We ran r2SCAN meta-GGA on CCo4Fe2Ge2 (I4/mmm) and found that its field gradient Vzz (Ge) is 0.76 ×10²¹ V/m², its field gradient's asymmetry (Ge) is 0.00, its quadrupole coupling size (Ge) is 3.61 MHz, its highest NQR line (Ge) is 0.602 MHz, its field gradient Vzz (C) is -0.33 ×10²¹ V/m² and its field gradient's asymmetry (C) is 0.00.
We ran r2SCAN meta-GGA on HfNb3Mn4 intermetallic (P4/mmm) and found that its mean Bader basin volume (Hf) is 13.2 Å³, its mean Bader basin volume (Nb) is 14.6 Å³ and its mean Bader basin volume (Mn) is 14.7 Å³.
When the sodium copper scandium chloride NaCuScCl5 (C2/c) is calculated with r2SCAN meta-GGA, the electron density of states mass is 1.8 m_e, the effective density of conduction states at 300 K is 6e+19 per cm³, the distance to the next conduction band is 0.15 eV, the hole mass is 7.0 m_e, the hole density of states mass is 6.3 m_e and the effective density of valence states at 300 K is 4e+20 per cm³.
We ran r2SCAN meta-GGA on Ba2Au6InAl intermetallic (C2/m) and found that its permittivity at 633 nm (ε1) is -7.9 and its permittivity at 633 nm (ε2) is 15.
We ran r2SCAN+rVV10 on the lithium yttrium scandium telluride Li2YScTe4 (P2/m) and found that its mean electron effective mass is 0.55 electron masses.
When the cesium magnesium zinc phosphide CsMg3ZnP3 (Pmm2) is calculated with r2SCAN with spin–orbit coupling, the valence spin splitting is 12 meV, the valence spin splitting coefficient α is 0.42 eV Å and the conduction spin splitting is 0.00 meV.
We ran r2SCAN meta-GGA on SrPb2Br6·5H2O (C2/c) and found that its electrons per atom (filled shells, Pb 6s) is 2.0, its band centre from the valence band top (filled shells, Pb 6s) is -6.10 eV, its electrons per atom (filled shells, Pb 6p) is 1.1, its band centre from the valence band top (filled shells, Pb 6p) is -1.95 eV, its electrons per atom (filled shells, O 2p) is 5.0 and its band centre from the valence band top (filled shells, O 2p) is -4.33 eV.
We ran r2SCAN meta-GGA on the iridium platinum boride IrPt2B2 (C2/m) and found that its reflectance (450 nm) is 47 %, its reflectance (550 nm) is 49 %, its reflectance (633 nm) is 52 % and its reflectance (650 nm) is 53 %.